First-principles data

According to B3LYP-D4/C-PCM, the first intermediate in the aqueous cleavage of the Sn-O bond of Sn(CH3)2(OH)-OSn(OH)2CH3 (a cluster model of a tin-oxo resist) by HF2⁻ (3 further explicit waters, etchant at 1 mol/L, a path on which the metal first binds the new group; at this point: with the bond whole and a new group other than water on the metal) has a Sn-O distance (bond to the leaving group) of 2.004 Å, a Sn-F distance (new bond) of 2.114 Å and an angle between the new bond and the bond to the leaving group of 89 degrees.